DFT results

[PET-OMat-S (machine-learned potential)] ordered In₀.₂₅Al₀.₇₅As₀.₇₅Sb₀.₂₅ [No. 38], neutral aluminum-on-arsenic antisite defect (next to 3 Al and 1 In), 32-atom supercell, referenced to the pure elements: defect formation energy = 2.81 eV
[PBEsol] PtCo [No. 160], (112̄0) slab, slab thickness = 4.0 Å: workfunction = 5.03 eV
[PBEsol] NbTaO₅ [No. 11], (010) slab, slab thickness = 3.8 Å: γ_surf = 0.60 J/m²
[LDA] CuPdSrAsSb [No. 67]: N(E) within ~0.4 eV of E_F = 0.433 states/eV per atom